DFT results

- Cl_O defect in a-In-Zn-O (In/Zn = 1/5): r2SCAN (remark: a learned potential made the glass; not checked against measurements; the sites that gave a value needn't be typical; some of the neutral vacancies are shallow in r2SCAN, and may ionise in a larger cell) standard deviation over sites of the Fermi level, counted upwards from the conduction band minimum, at which the ion takes two electrons and parts into a neutral O vacancy and a distant ion (charge +1) 0.21 eV